Computed values

According to LAK ΔSCF on r2SCAN geometries, a Ga atom (neighbours O at 1.84, 1.87, 1.92 and 1.97 Å; H at 1.73 Å; nearest metal In at 3.11 Å; 1.73 Å from the defect) at an O vacancy with one H 4.3 Å away (charge -1; as H on metal; the missing O was bonded to 2 In and 1 Ga; the metals nearest to the vacant site are In at 1.8 Å, In at 2.0 Å, In at 2.2 Å, In at 2.3 Å and In at 3.8 Å) in amorphous In-Ga-O with In:Ga = 2:1 (remark: not checked against measurements; a learned potential made the glass; it may ionize in a larger cell; metals trap two of the electrons, and in HSE06 such forms are almost never as stable as charge +1; without the cell's charged background, about 0.2 eV higher per unit of positive charge) has a core-level Ga 2p binding-energy shift (relative to its element's mean in the defect-free film) of -0.45 eV.
According to DFT (r2SCAN), dissolved Ga in TiSi2 (space group Cmcm) (rich limits set by the pure elements or spontaneous vacancies, ignoring other compounds) (remark: this method missed its lab check) has an equilibrium activation energy of diffusion by Si vacancies, from its most stable site (Ti-rich) of 0.94 eV and an equilibrium activation energy of diffusion by Si vacancies, from its most stable site (Si-rich) of 1.65 eV.
According to r2SCAN with half a core hole, an O atom (neighbours Ga at 1.87 Å (which has 4 O), Ga at 1.91 Å (4 O), Ga at 1.93 Å (4 O); 1.81 Å from the defect) at an O vacancy (charge +2; the missing O was bonded to 2 Ga and 2 Zn; nearest metals Ga at 2.2 Å, Ga at 2.4 Å, Zn at 2.5 Å, Zn at 2.7 Å and Ga at 3.0 Å) in amorphous Ga-Zn-O with Ga:Zn = 5:1 (1 eV broadening, energies calibrated against the measured ZnO peak) (remark: such values missed their lab check; a learned potential made the glass; includes a lasting rearrangement of the glass) has an onset of the O K-edge absorption (where the cross-section reaches 0.25 Mb) of 533.24 eV, a centroid of the O K-edge absorption (over 528 to 548 eV) of 538.85 eV, a peak energy of the O K-edge absorption (1st of 2 peaks) of 535.2 eV and a peak energy of the O K-edge absorption (2nd of 2 peaks) of 537.8 eV.
According to DFT (PBEsol), the band of the symmetric C-H stretch of CH2 bonded to two C (one mode per cell) at the reacting site after the step O-H* + Ru(EtCp)(dmpd) → O-Ru(EtCp)* + Hdmpd (dmpd = 2,4-dimethylpentadienyl) on HfO2(-111) (monoclinic, hydroxylated, terminal OH 2.3/nm², bridging OH 2.3/nm²) (1.3 nm² supercell) (remark: the product may have lower forms) has a mean length of the stretching bonds of 1.108 Å.
According to DD-r2SCAN + one-dimensional multiphonon theory with HSE06 coupling, Ag on In's site in bixbyite In2O3 (space group Ia-3) (on the In site with 6 O neighbours at a mean 2.18 Å, net spin 0 μB at charge +2 and 1 μB at charge +1) (remark: a lower electronic state was found; the host also self-traps holes; the repulsion is overstated; such values missed their lab check badly, and real capture can be far faster) has a direct multiphonon capture cross-section at 300 K (hole capture at charge +1) of 4e-21 cm².
According to PBEsol ΔSCF on r2SCAN+rVV10 geometries, an O atom (bonded to H and Si, and to Si of the surface) of intact adsorbed SiMe3(OH) on clean NiSi(010) (Pnma setting, b the shortest axis) (θ = 0.89 nm⁻²) (remark: its lab check passed, but had no case like this; the thin slab distorts; the surface is metastable, as it has a lower form) has a core-level O 1s binding energy (from the Fermi level, calibrated to one measured line) of 533.43 eV.
At the hybrid DFT (HSE06) level, a pair made of interstitial hydrogen and a platinum substitutional (H_i–Pt_Si) in diamond cubic Si (space group Fd-3m, cubic) (most favourable atomic arrangement for each defect charge) (remark: the spin is unsure) shows a change in formation energy at a hydrostatic volume change of -1.5% (charge -1, Fermi level at the valence band top) of 4 meV, a change in formation energy at a hydrostatic volume change of +1.5% (charge -1, Fermi level at the valence band top) of -6 meV, a change in formation energy at -2% biaxial strain in the (001) plane in the most favourable orientation (charge -1, Fermi level at the valence band top) of -277 meV, a change in formation energy at +2% biaxial strain in the (001) plane in the most favourable orientation (charge -1, Fermi level at the valence band top) of -327 meV and a change in formation energy at -1% strain under uniaxial stress along [110] in the most favourable orientation (charge -1, Fermi level at the valence band top) of -179 meV.
At the rev-vdW-DF2 level, atomic H adsorbed on Mo(321) precovered with 7.2 Br per nm² (1.11 nm² cell) shows a shortest bond from adsorbate H to surface Mo of 1.94 Å.
According to rev-vdW-DF2, Al(CH3)2 adsorbed on Al/Ni-terminated NiAl(110) precovered with 1.2 iPr-dad per nm² (1.64 nm² cell, iPr-dad: 1,4-diisopropyl-1,4-diazabutadiene) has a net Bader charge on the adsorbate of 0.43 e, a work function change on adsorption of 0.10 eV and a highest harmonic wavenumber of the adsorbate of 2996 cm-1.
At the LAK on r2SCAN geometries level, an O atom (neighbours Zn at 1.98 Å (which has 4 O), Zn at 1.98 Å (4 O), Zn at 2.09 Å (4 O), In at 2.10 Å (5 O); 2.54 Å from the defect) at an O vacancy (charge +2; the missing O was bonded to 1 In, 1 Ga and 2 Zn; nearest metals Zn at 2.1 Å, Zn at 2.3 Å, In at 2.4 Å, Ga at 2.4 Å and Zn at 3.3 Å) in amorphous In-Ga-Zn oxide (In:Ga:Zn = 2:1:3) (remark: such values missed their lab check; a learned potential made the glass) shows a quadrupole coupling C_Q of ¹⁷O of 3.80 MHz and a field-gradient asymmetry η of 0.61.
According to PBEsol ΔSCF on r2SCAN+rVV10 geometries, a surface Zn atom (bonded to 3 O, and to F of the adsorbate; level with the adsorbate-free surface's top heavy atom) beside reacted ClF3 (split into ClF2 (on O and Zn) and F (on Zn)) on pristine (10-10)-oriented slab of wurtzite-phase ZnO (θ = 0.75 nm⁻²) (remark: its lab check passed, but had no case like this; its calibration, in a metal, may not carry over; other products may be lower) has a core-level Zn 2p3/2 binding energy (from the vacuum level of the adsorbate-free surface, calibrated to one measured line) of 1026.18 eV.
According to DFT (r2SCAN), zirconium at the aluminum position (ZrAl) in tetragonal Ru2Al3 (space group I4/mmm, tetragonal) (most stable of the symmetry-inequivalent sites) has a Bader charge of Zr of 1.60 e, a magnetic moment of Zr of 0 μB, a relaxation volume of 8.9 Å³, a shortest Zr-Ru distance of 2.71 Å and a shortest Zr-Al distance of 2.85 Å.
According to RPBE, orthorhombic NiAl3 (space group Pnma, orthorhombic) (Fe3C-type structure (c < a < b), (110)[001] shear, other stress components relaxed) (remark: past the peak, where the crystal may have given way) has a true shear stress (at 14% shear strain) of 4.22 GPa.
At the rev-vdW-DF2 level, the band of the antisymmetric deformation of CH3 bonded to N (mixed with the antisymmetric deformation of CH3 bonded to C; scissor of CH2 bonded to C and N; 4 modes per cell) at the reacting site before the step (O)2Hf(NEtMe)2* + H2O → (O)2Hf(NEtMe)(OH)* + HNEtMe (earlier: Hf(NEtMe)4 binds at O-H and loses NEtMe as HNEtMe, then the grafted group loses NEtMe as HNEtMe to another O-H) on a-SiO2 with 4.1 surface OH sites per nm² (1.5 nm² supercell) (remark: such values missed their lab check in r2SCAN+rVV10; one small patch, and a learned potential made the glass) shows a harmonic wavenumber (intensity-weighted mean) of 1434 cm-1.
At the HISS level, near-interface In_Hf in an a-HfO2/a-InGaZnO4 stack (2.1 Å from interface 1 in a-HfO2, coordinated by 7 O) (remark: one site in one model; shallow levels aren't counted) shows a stable charge with the Fermi level at the VBM of amorphous InGaZnO4 of 1 e and a stable charge with the Fermi level at the CBM of amorphous InGaZnO4 of -1 e.
At the ωB97X-D3(BJ) level, the entrance-channel complex of the gas-phase Hf(CH3)I3 + Al(CH3)3 → Hf(CH3)2I2 + Al(CH3)2I exchange reaction (spin multiplicity 1) shows an entropy at 298 K and 1 bar relative to the separated reactants of -217.9 J/(mol K), a Hf-Al distance (additional bond between the two reactants) of 2.63 Å, a Hf-Al Mayer bond order (additional bond between the two reactants) of 0.27, a Hf-C distance (additional bond between the two reactants) of 2.53 Å, a Hf-C Mayer bond order (additional bond between the two reactants) of 0.48 and a C-Al distance (additional bond between the two reactants) of 2.03 Å.